Calculated properties

An O atom (bonded to 2 In, 1 Ga and 1 Zn; 3.95 Å from the defect) at an O vacancy (charge 0; the missing O was bonded to 1 In, 1 Ga and 1 Zn; nearest metals Ga at 1.6 Å, In at 1.8 Å, Zn at 1.9 Å, Zn at 3.1 Å and Zn at 3.1 Å) in InGaZnO4 in a low-density amorphous state at 5.53 g/cm³ was studied in DFT-r2SCAN (remark: not checked against measurements; a learned potential made the glass; includes a lasting rearrangement of the glass; with the core hole its sign may differ), where its initial-state O 1s binding-energy shift (relative to its element's mean in the defect-free film) equals 0.19 eV and its initial-state O 1s binding-energy shift (relative to the same atom without the defect) equals -0.23 eV.